Simulation summary

Compound, Space group, Case, Method, Remark, Highest zone-center phonon frequency [cm⁻¹]
O, P42/mnm, -, r²SCAN+D3(BJ), without LO-TO splitting, 1618
CaSn2Te3, P-3m1, -, PET-OMat-S (machine-learned potential), without LO-TO splitting, 174
O2Sc3Se, "Immm, No. 71", -, r2SCAN, without LO-TO splitting, 398
CaGa2Mg2N4, "Cm, No. 8", in the unit cell of CaMg2Al2N4, r2SCAN, without LO-TO splitting, 795
PdAg, P-6m2, -, EAM (force field), without LO-TO splitting, 189
Mo2TaTi, "Pmmm, No. 47", -, SevenNet-l3i5 (machine-learned potential), without LO-TO splitting, 231
Co3S4Ta, "P-43m, No. 215", -, r2SCAN, "not the ground state; doubtful: the cells may be in different spin or electronic states, so their differences needn't come from the stated change; without LO-TO splitting", 463
BiSbOS2, P4/nmm, -, LDA, without LO-TO splitting, 483